First-principles data

At the r2SCAN meta-GGA level, BaPbHf2(BO3)4 in R32 shows a lattice thermal conductivity along a at 300 K by the Boltzmann equation in r2SCAN of 1.92 W/(m K), a lattice thermal conductivity along b at 300 K by the Boltzmann equation in r2SCAN of 1.92 W/(m K), a lattice thermal conductivity along c at 300 K by the Boltzmann equation in r2SCAN of 1.61 W/(m K), a free path beyond which half of the heat is carried at 300 K by the Boltzmann equation in r2SCAN of 7.4 nm, a mean lattice thermal conductivity with one isotope of each element at 300 K by the Boltzmann equation in r2SCAN of 1.84 W/(m K) and a share of the heat-carrying phonons' scattering that is by four-phonon collisions at 300 K by the Boltzmann equation in r2SCAN of 20.4 %. According to DD-r²SCANH with spin-orbit coupling, MgIrSbS3 in No. 4 has an excess of the least direct gap over the band gap by DD-r2SCANH of 0.00 eV. According to r²SCAN, for the best-conducting or the mean polarisation, MnAl3N4 in P-43m has an energy of the lowest plasmon for the best-conducting or the mean polarisation of 1.40 eV. According to r2SCAN meta-GGA, Sc4GeS3 in No. 139 has a shear modulus of 66 GPa and a Young's modulus of 163 GPa. According to r2SCAN meta-GGA, the (01-14) surface of V2Mn5Co2Al3 in P-3m1 has a work function of 4.70 eV. At the HSE06+D3 level, HfS3 in P21/m shows a theoretical band gap of 1.88 eV. In experiments on HfS3 (P21/m), the optical gap is 1.95 eV (ZrSe3 type, diffuse reflectance spectroscopy). According to r2SCAN meta-GGA, AgNpO4 in P21/c has a volume of 13.8 Å³/atom. At the r²SCAN, Reuss's bound at 300 K level, Ag4Zn in No. 198 shows a Reuss bulk modulus at 300 K by r2SCAN of 91.8 GPa. At the r2SCAN meta-GGA level, CsBaSb in No. 62 shows a magnetic moment of 0.00 μB/atom. At the r²SCAN+rVV10 level, Li5Te4F in No. 82 shows a formation energy of -1.18 eV/atom. According to HSE06, with r²SCAN's spin-orbit correction and a shift set by hand, molybdenum trioxide (MoO3) in No. 4 (wavelength: 355, thickness: 2000, diameter: 50, bias: 3, gap: HSE06, bands: semilocal, shift: 0.29) (remark: with an input set by hand) has a theoretical band gap in the photodiode of 3.09 eV. According to r2SCAN meta-GGA, GaAl2N3 in No. 58 has a magnetic moment of 0.00 μB/atom. At the r2SCAN meta-GGA level, Cr2IrB6 in Cmcm shows a reflectance at 58.4 nm by TDDFT of 41.4 %, a reflectance at 30.4 nm by TDDFT of 1.19 %, a depth of absorption at 58.4 nm by TDDFT of 5.6 nm and a depth of absorption at 30.4 nm by TDDFT of 28.0 nm. According to r²SCAN+U, NaNi2O4 in No. 10 has a density of 4.46 g/cm³ and an energy above competing phases of 17 meV/atom. At the r²SCAN+rVV10 level, Na2Pt3Sb2O12 in No. 2 shows a formation energy of -1.22 eV/atom. According to HSE06 hybrid DFT, LiBaGa3N4 in No. 10 (temperature: 300) has a lattice thermal conductivity along c at 300 K by the Boltzmann equation in HSE06 of 2.65 W/(m K).